First-principles data

| formula | system | theory | remark | result |
|---|---|---|---|---|
| missing nitrogen atom with 2 added fluorine atoms near the interface of Si₃N₄ with the polar faces of GaN | 1.2 Å deep in a-Si₃N₄ on Ga-face GaN (0001), interface 1 | DFT (r2SCAN) | one site in one model; not checked against measurements | final-minus-initial energy of the passivation reaction, exchanging atoms with molecular F₂, at E_F = E_v + E_g/2 of GaN -8.80 eV; passivation reaction energy (negative if exothermic) from 2 HF, releasing H2 (Fermi level at mid-gap of GaN) -3.17 eV |
| regular Si-Si bond with added F near the interface of SiO₂ on Si₀.₇₅Ge₀.₂₅(001) strained to Si | 1.5 Å from interface 1 on the Si₀.₇₅Ge₀.₂₅ side | DFT (r2SCAN) | one site in one model; the passivant doesn't stay bonded at the defect; the defect moves or rebonds away from this site; its depth differs with its charge; not checked against measurements | final-minus-initial energy of the passivation reaction, exchanging atoms with molecular F₂, at E_F = E_v + E_g/2 of Si₀.₇₅Ge₀.₂₅ -3.76 eV; passivation reaction energy (negative if exothermic) from HF, releasing 1/2 H₂, Fermi level at mid-gap of Si₀.₇₅Ge₀.₂₅ -0.94 eV |